Simulation summary

According to r2SCAN+rVV10 with HSE06 band edges, a CaS(100) [Fm3̄m]/InGaN₂(100) [Pmc2₁] [wurtzite (11-20)] junction has a VBO (film − the substrate) of -0.763 eV and a CBO (film − the substrate) of 1.04 eV. At the r2SCAN+rVV10 with HSE06 band edges level, a NaCl(110) [Fm3̄m]/InS(101) [Pnnm] junction, lattice match 4 shows a VBO (film − the substrate) of -2.61 eV and a CBO (film − the substrate) of 2.19 eV. According to r2SCAN+rVV10 with HSE06 band edges, Fm-3m NaF(100) on P-4m2 AlInP2(112) [zincblende (110)] has a VBO (film − the substrate) of -4.56 eV and a CBO (film − the substrate) of 2.09 eV. At the r2SCAN+rVV10 with HSE06 band edges level, a Fe₂O₃(011̄2) [R3̄c]/MgTiO₃(011̄2) [R3̄] junction, lattice match 2 shows a VBO (film − the substrate) of 1.15 eV and a CBO (film − the substrate) of -0.669 eV. At the r2SCAN+rVV10 with HSE06 band edges level, Pm-3m KZnF3(100) on Fm-3m Ba2MgWO6(100) shows a VBO (film − the substrate) of -1.37 eV and a CBO (film − the substrate) of 0.719 eV. According to r2SCAN+rVV10 with HSE06 band edges, a BaS(100) [Fm3̄m]/SnTe(100) [Fm3̄m] junction has a VBO (film − the substrate) of -2.42 eV and a CBO (film − the substrate) of 0.391 eV. At the r2SCAN+rVV10 with HSE06 band edges level, P4/mmm K2PtCl4(111) on P4/mmm K2PdCl4(111) shows a VBO (film − the substrate) of 0.765 eV and a CBO (film − the substrate) of 0.788 eV. According to r2SCAN+rVV10 with HSE06 band edges, a KLaS₂(0001) [R3̄m]/RbSmS₂(0001) [R3̄m] junction, lattice match 2 (remark: 4f levels left out) has a VBO (film − the substrate) of -0.210 eV and a CBO (film − the substrate) of 0.146 eV. According to r2SCAN+rVV10 with HSE06 band edges, a NaCl(100) [Fm3̄m]/Na₃AgO₂(001) [Ibam] junction has a VBO (film − the substrate) of -2.92 eV and a CBO (film − the substrate) of 1.47 eV. According to r2SCAN+rVV10 with HSE06 band edges, a RbBr(100) [Fm3̄m]/ScAlO₃(100) [Pnma] junction has a VBO (film − the substrate) of -0.268 eV and a CBO (film − the substrate) of -1.44 eV. At the r2SCAN+rVV10 with HSE06 band edges level, P-3m1 MgCl2(0001) on I-42d CuAlS2(101) shows a VBO (film − the substrate) of -2.77 eV and a CBO (film − the substrate) of 1.10 eV. At the r2SCAN+rVV10 with HSE06 band edges level, a CaO(100) [Fm3̄m]/SrIn₂P₂(0001) [P6₃/mmc] junction shows a VBO (film − the substrate) of -3.42 eV and a CBO (film − the substrate) of 0.886 eV. At the r2SCAN+rVV10 with HSE06 band edges level, a CdF₂(110) [Fm3̄m]/CdP₂(100) [Pna2₁] junction shows a VBO (film − the substrate) of -4.09 eV and a CBO (film − the substrate) of -0.980 eV. At the r2SCAN+rVV10 with HSE06 band edges level, a KErS₂(101̄4) [R3̄m]/InGaZnO₄(112̄0) [R3m] junction (remark: 4f levels left out) shows a VBO (film − the substrate) of 0.980 eV and a CBO (film − the substrate) of 1.19 eV. At the r2SCAN+rVV10 with HSE06 band edges level, a SrTiO₃(110) [Pm3̄m]/Ba₂MgWO₆(110) [Fm3̄m] junction, lattice match 2 shows a VBO (film − the substrate) of 0.495 eV and a CBO (film − the substrate) of -0.458 eV. According to r2SCAN+rVV10 with HSE06 band edges, Fm-3m HgF2(100) on Cmcm InVO4(011) has a VBO (film − the substrate) of -0.492 eV and a CBO (film − the substrate) of -2.66 eV. At the r2SCAN+rVV10 with HSE06 band edges level, an AlGaN₂(110) [Pmc2₁] [wurtzite (10-10)]/ZnSiN₂(100) [Pna2₁] junction, lattice match 2 shows a VBO (film − the substrate) of -0.141 eV and a CBO (film − the substrate) of -0.631 eV. At the r2SCAN+rVV10 with HSE06 band edges level, P21/c HfO2(11-1) on R-3m AgInO2(01-12) shows a VBO (film − the substrate) of -1.09 eV and a CBO (film − the substrate) of 2.96 eV. At the r2SCAN+rVV10 with HSE06 band edges level, an Al₂O₃(0001) [R3̄c]/V₂MoO₈(010) [Cmm2] junction shows a VBO (film − the substrate) of 0.658 eV and a CBO (film − the substrate) of 6.91 eV. According to r2SCAN+rVV10 with HSE06 band edges, a LiF(100) [Fm3̄m]/LaYO₃(100) [Pnma] junction has a VBO (film − the substrate) of -3.68 eV and a CBO (film − the substrate) of 1.81 eV. At the r2SCAN+rVV10 with HSE06 band edges level, a BiOCl(001) [P4/nmm]/PbF₄(001) [I4/mmm] junction shows a VBO (film − the substrate) of 3.01 eV and a CBO (film − the substrate) of 2.62 eV. According to r2SCAN+rVV10 with HSE06 band edges, a HfO₂(100) [P4₂/nmc]/BaTiO₃(112̄0) [R3m] junction has a VBO (film − the substrate) of -0.552 eV and a CBO (film − the substrate) of 2.09 eV. According to r2SCAN+rVV10 with HSE06 band edges, a RbCl(100) [Fm3̄m]/BaTiO₃(100) [Amm2] junction has a VBO (film − the substrate) of -0.220 eV and a CBO (film − the substrate) of 2.56 eV. At the r2SCAN+rVV10 with HSE06 band edges level, P4/nmm BiOCl(001) on P42/ncm AuI(001) shows a VBO (film − the substrate) of -3.08 eV and a CBO (film − the substrate) of -1.82 eV.